First-principles data

HSE06 gives BaSrCa₂O₄ (Cmmm) a volume of 16.7 Å³/atom.

HSE06 gives Ca₆PtAg (Amm2) a DOS within ~0.2 eV of E_F of 0.603 states/eV per atom, an arithmetic mean of the Voigt and Reuss shear moduli of 9.95 GPa, a Young's modulus E in the Hill approximation of 26.24 GPa, a ν_VRH of 0.319, a polycrystalline P-wave velocity of 3.324 km/s and a transverse sound velocity v_t of the polycrystalline aggregate of 1.716 km/s.